DFT results

Sr2ZnO2Cl2 [I4/mmm] by r²SCAN+rVV10 → total magnetic moment per atom 0.0 μ_B/atom
ZnCN2 [R-3m] by r2SCAN → total magnetic moment per atom 0.0 μ_B/atom
MgZnO2 [R-3m] by HSE06 → total magnetic moment per atom 0.0 μ_B/atom
CsPbClF2 [I4mm] by r²SCAN+rVV10 → total magnetic moment per atom 0.0 μ_B/atom
SrNiSi [Pnma] by r²SCAN+rVV10 → total magnetic moment per atom 0.0 μ_B/atom
SeBr2Cl2 [I-42m] by r²SCAN+rVV10 → total magnetic moment per atom 0.0 μ_B/atom
CaO [P63/mmc] by r²SCAN+rVV10 → total magnetic moment per atom 0.0 μ_B/atom
Li2AuTe [Fm-3m] by PBEsol → total magnetic moment per atom 0.0 μ_B/atom
BeNiF6 [R-3] by r2SCAN → total magnetic moment per atom 0.0 μ_B/atom
Sr3PbSe3S [Pm-3m] by HSE06 → total magnetic moment per atom 0.0 μ_B/atom
Y7Mg3Ru4Cl2 [P4mm] by r²SCAN+rVV10 → total magnetic moment per atom 0.0 μ_B/atom
Sc2RhPd [Fm-3m] by PBEsol → total magnetic moment per atom 0.0 μ_B/atom
AgBiTe3 [R3m] by PBEsol → total magnetic moment per atom 0.0 μ_B/atom
K2LiCuF6 [Fm-3m] by HSE06 → total magnetic moment per atom 0.0 μ_B/atom
Cs2Rb2HgO2 [P3m1] by r2SCAN → total magnetic moment per atom 0.0 μ_B/atom
CrO(OH) [R3m] by r²SCAN+rVV10 → total magnetic moment per atom 0.0 μ_B/atom